First-principles data

Crystal; Symmetry; Case; Method; Remark; Result
NbWS₄; Amm2; -; LDA; -; mean density of states in a window of roughly ±0.2 eV centred on EF 0.440 states/eV per atom
HfW₂C₃; P3̄m1; -; HISS+SOC; -; mean density of states in a window of roughly ±0.2 eV centred on EF 0.381 states/eV per atom
La₆LuScO₂; Fm3̄m; -1% biaxial strain in the (001) plane; HSE06; -; "mean density of states in a window of roughly ±0.2 eV centred on EF 0.668 states/eV per atom; E_strain 1.673 meV/atom; avg. in-plane stress (+ = tension) -1.002 GPa"
AgNi2Ga; P4/mmm; -; mBEEF; -; mean density of states in a window of roughly ±0.2 eV centred on EF 0.351 states/eV per atom
WNiIrRh; I-4m2; -; PBEsol; -; "mean density of states in a window of roughly ±0.2 eV centred on EF 0.898 states/eV per atom; Fermi-surface average of vF 3.314 10⁵ m/s; modulus of rigidity (Hill average) 149.1 GPa; VRH Young's modulus 387.6 GPa; elastic modulus C11 444.4 GPa; elastic modulus C12 250.1 GPa"
Ti₃Ir₂ZnGa₂Al; Amm2; -; optB88-vdW; -; mean density of states in a window of roughly ±0.2 eV centred on EF 0.774 states/eV per atom
Ti₅AlC₂; P6̄m2; -; SCAN; -; mean density of states in a window of roughly ±0.2 eV centred on EF 0.427 states/eV per atom
PtNi₃; R3̄m; +3% shear strain between [1-100] and [0001]; HSE06; doubtful: the cell isn't fully relaxed; "mean density of states in a window of roughly ±0.2 eV centred on EF 0.304 states/eV per atom; spin polarization near the Fermi level -22.50 %; highest spin moment of any atom 1.138 μB; E_strain 1.640 meV/atom; shear component of the stress tensor 2.255 GPa"
YNi₂Zn; P6₃/mmc; -; LAK; -; mean density of states in a window of roughly ±0.2 eV centred on EF 0.539 states/eV per atom
In₂Al₂NSb₃; P3m1; -; TASK; -; mean density of states in a window of roughly ±0.2 eV centred on EF 0.112 states/eV per atom
WTiO₄; Imm2; -; r²SCAN; -; mean density of states in a window of roughly ±0.2 eV centred on EF 0.285 states/eV per atom
CrCo₃; Pm3̄m; -; LDA; -; "mean density of states in a window of roughly ±0.2 eV centred on EF 1.375 states/eV per atom; Fermi-surface average of vF 2.172 10⁵ m/s"